Simulation summary

With r2SCAN, we obtain for tetragonal FeCo₂Pt [I4̄m2] a cell length a of 3.680 Å, a lattice parameter c of 7.324 Å, a mass density of 12.35 g cm⁻³, an average nearest-neighbor distance of 2.596 Å and a smallest interatomic separation of 2.596 Å.
With r2SCAN, we obtain for a tin dopant on an arsenic site (Sn_As) in hexagonal KAs₄O₆Br [P6/mmm] (1-in-12 replacement) a cell length a of 5.318 Å, a lattice parameter c of 9.119 Å, a ⟨dNN⟩ (dopant site, 3-fold coordination) of 2.038 Å and a relative variation of the volume per atom of 2.966 %.
With r2SCAN, we obtain for a cobalt dopant on a zinc site (Co_Zn) in kesterite Cu₂ZnGeTe₄ (1-in-4 replacement) a cell length a of 6.017 Å, a lattice parameter c of 11.94 Å, a ⟨dNN⟩ (dopant site, 4-fold coordination) of 2.563 Å and a relative variation of the volume per atom of -0.693 %.
With PBEsol, we obtain for a (11-20) film of La2Rh (about 8 Å thick) a cell length a of 6.153 Å, a length of lattice vector b of 7.354 Å, an average nearest-neighbor distance of 2.731 Å and a z_max − z_min of the atomic positions of 6.161 Å.
Calculations on monoclinic Au₈InSn₂ [C2/m] with PBEsol yield a cell length a of 15.26 Å, a length of lattice vector b of 4.152 Å, a lattice parameter c of 6.705 Å, a mass density of 15.69 g cm⁻³, an average nearest-neighbor distance of 2.888 Å and a conventional unit-cell parameter β of 106.0 °.
With r2SCAN, we obtain for hexagonal Ta₅Si₃N [P6₃/mcm] a cell length a of 7.437 Å and a lattice parameter c of 5.376 Å.
With r2SCAN, we obtain for a lead dopant on a copper site (Pb_Cu) in tetragonal Cu₂CoSnS₄ (copper cobalt tin sulphide) [I4̄2m] (1-in-8 replacement) a cell length a of 5.431 Å, a lattice parameter c of 10.98 Å, a ⟨dNN⟩ (dopant site, 4-fold coordination) of 2.736 Å and a relative variation of the volume per atom of 4.747 %.
Calculations on Zr2Br3Cl3 [P-62m] with r2SCAN+D3(BJ) yield a cell length a of 6.618 Å and a lattice parameter c of 6.156 Å.
Calculations on triclinic Mg₄Hg₆Zn₄SbTe₁₃ [P1] with r2SCAN yield a cell length a of 8.963 Å, a length of lattice vector b of 10.18 Å and a lattice parameter c of 11.98 Å.
Calculations on monoclinic Ag₇Al [C2/m] with r2SCAN yield a cell length a of 5.791 Å, a length of lattice vector b of 5.791 Å and a lattice parameter c of 8.595 Å.
Calculations on a chlorine dopant on an oxygen site (Cl_O) in hexagonal Zr₅Pb₃O [P6₃/mcm] (1-in-4 replacement) with PBEsol yield a cell length a of 8.486 Å, a lattice parameter c of 5.869 Å, a ⟨dNN⟩ (dopant site, 6-fold coordination) of 2.634 Å and a relative variation of the volume per atom of 1.733 %.
Calculations on rhombohedral Sc₄Pd₂Al [R3̄m] with r2SCAN yield a cell length a of 4.672 Å and a lattice parameter c of 22.28 Å.
Calculations on a slab cut parallel to the (001) plane of LaRhAl₂ (approximately 11 Å thick, indexed in the unit cell of the ordered structure) with PBEsol yield a cell length a of 4.272 Å, a length of lattice vector b of 10.21 Å, an average nearest-neighbor distance of 2.580 Å and a z_max − z_min of the atomic positions of 9.732 Å.
Calculations on La5YO9 [P31m] with r2SCAN yield a cell length a of 6.738 Å and a lattice parameter c of 6.066 Å.
Calculations on a calcium dopant on a silver site (Ca_Ag) in orthorhombic AgCu₂PS₄ [Pmn2₁] (1-in-4 replacement) with r2SCAN yield a cell length a of 7.739 Å, a length of lattice vector b of 6.455 Å, a lattice parameter c of 6.082 Å, a ⟨dNN⟩ (dopant site, 4-fold coordination) of 2.750 Å and a relative variation of the volume per atom of 2.840 %.
With PBEsol, we obtain for a cobalt dopant on an iron site (Co_Fe) in tetragonal KFeAs [P4/nmm] (1-in-8 replacement) a cell length a of 3.855 Å, a lattice parameter c of 10.46 Å, a ⟨dNN⟩ (dopant site, 4-fold coordination) of 2.303 Å and a relative variation of the volume per atom of 0.229 %.
With r2SCAN, we obtain for tetragonal La₂AgCu₄Ge₃ [P4̄m2] a cell length a of 4.310 Å and a lattice parameter c of 9.898 Å.
With r2SCAN, we obtain for orthorhombic Rh₂Pt [Pnma] a cell length a of 5.438 Å, a length of lattice vector b of 3.853 Å, a lattice parameter c of 8.155 Å, a mass density of 15.59 g cm⁻³, an average nearest-neighbor distance of 2.694 Å and a smallest interatomic separation of 2.690 Å.
With r2SCAN, we obtain for V2Al3 [P4132] a cell length a of 6.674 Å, a mass density of 4.085 g cm⁻³, an average nearest-neighbor distance of 2.643 Å and a smallest interatomic separation of 2.544 Å.
With r2SCAN, we obtain for Si substituting for N (6-fold site) in LaTaN2O [Fmm2] (1 in 16) a cell length a of 7.969 Å, a length of lattice vector b of 8.373 Å, a lattice parameter c of 8.204 Å, a ⟨dNN⟩ (dopant site, 2-fold coordination) of 2.375 Å and a relative variation of the volume per atom of 3.475 %.
With r2SCAN, we obtain for Cd substituting for Bi in tetragonal zircon BiVO4 [I41/amd] (1 in 6) a cell length a of 7.230 Å, a lattice parameter c of 6.417 Å, a ⟨dNN⟩ (dopant site, 8-fold coordination) of 2.443 Å and a relative variation of the volume per atom of -2.368 %.
With r2SCAN, we obtain for Se substituting for O (site 5 of 5) in Zn2In2O5 [R3m] (1 in 20) a cell length a of 3.459 Å, a lattice parameter c of 34.84 Å, an average distance from the dopant atom to the nearest neighboring atom of 2.259 Å and a relative variation of the volume per atom of 3.690 %.
With r2SCAN, we obtain for a platinum dopant on a gold site (Pt_Au) (site 3 of 4) in monoclinic Pd₃Au₇ [C2/m] (2.86% Pt substitution) a cell length a of 14.56 Å, a length of lattice vector b of 4.092 Å, a lattice parameter c of 5.709 Å, a ⟨dNN⟩ (dopant site, 12-fold coordination) of 2.845 Å and a relative variation of the volume per atom of -0.255 %.
Calculations on HfNbCoSi2 [C2/m] with r2SCAN yield a cell length a of 9.624 Å, a length of lattice vector b of 3.817 Å, a lattice parameter c of 9.189 Å, a mass density of 8.728 g cm⁻³, an average nearest-neighbor distance of 2.404 Å and a conventional unit-cell parameter β of 119.4 °.
With r2SCAN+D3(BJ), we obtain for BiSbTe3 [Pmn21] a cell length a of 4.293 Å, a length of lattice vector b of 13.06 Å, a lattice parameter c of 12.24 Å, a mass density of 6.902 g cm⁻³, an average nearest-neighbor distance of 2.923 Å and an average layer spacing d_avg of 6.531 Å.
With r2SCAN, we obtain for P substituting for Te (4-fold site) in Nb3Sb2Te5 [I-43m] (1 in 20) a cell length a of 9.858 Å, a ⟨dNN⟩ (dopant site, 4-fold coordination) of 2.792 Å and a relative variation of the volume per atom of -1.105 %.
With PBEsol, we obtain for orthorhombic Co₄Ni₃ [Immm] a cell length a of 2.429 Å, a length of lattice vector b of 3.517 Å, a lattice parameter c of 17.04 Å, a mass density of 9.398 g cm⁻³, an average nearest-neighbor distance of 2.426 Å and a smallest interatomic separation of 2.423 Å.
Calculations on CaAu2Al [P63/mmc] with r2SCAN yield a cell length a of 4.461 Å and a lattice parameter c of 9.650 Å.
Calculations on triclinic NbWS₄ [P1] with r2SCAN+D3(BJ) yield a cell length a of 5.639 Å, a length of lattice vector b of 6.335 Å and a lattice parameter c of 6.527 Å.
With r2SCAN, we obtain for a tin dopant on a germanium site (Sn_Ge) (site 2 of 3) in orthorhombic Ca₂Pt₃NiGe₄ [C222] (1-in-12 replacement) a cell length a of 6.003 Å, a length of lattice vector b of 6.006 Å, a lattice parameter c of 10.26 Å, a ⟨dNN⟩ (dopant site, 4-fold coordination) of 2.641 Å and a relative variation of the volume per atom of 1.401 %.
With r2SCAN, we obtain for a gallium dopant on a boron site (Ga_B) in monoclinic InAl₂BP₄ [C2] (1-in-6 replacement) a cell length a of 7.694 Å, a length of lattice vector b of 10.81 Å, a lattice parameter c of 3.808 Å, a ⟨dNN⟩ (dopant site, 4-fold coordination) of 2.451 Å and a relative variation of the volume per atom of 1.728 %.
Calculations on Hg3ZnSe2Te2 [R3m] with r2SCAN yield a cell length a of 4.418 Å, a lattice parameter c of 43.66 Å, a mass density of 7.291 g cm⁻³, an average nearest-neighbor distance of 2.667 Å and a smallest interatomic separation of 2.625 Å.